Calculated properties

compound	system	method	remark	result
amorphous InGaZnO₄	Ga atom (bonded to 4 O; 3.25 Å from the defect) at interstitial H (charge -1; as a hydroxyl; nearest metals Ga at 2.6 Å, Zn at 2.6 Å, Zn at 2.7 Å, In at 3.0 Å and Ga at 3.2 Å)	r2SCAN	such values missed their lab check; a learned potential made the glass; it may ionize in a larger cell; metals trap two of the electrons, and in HSE06 such forms are almost never as stable as charge +1; includes a lasting rearrangement of the glass	⁷¹Ga NMR quadrupolar coupling parameter C_Q -26.4 MHz; η (EFG) 0.50
amorphous oxide with a metal composition of In:Ga:Zn = 1:2:1	Ga atom (bonded to 5 O at 1.86 to 2.00 Å), melt-quench model no. 3, without defects	HSE06 on r2SCAN geometries	such values missed their lab check; a learned potential made the glass	⁷¹Ga NMR quadrupolar coupling parameter C_Q 14.5 MHz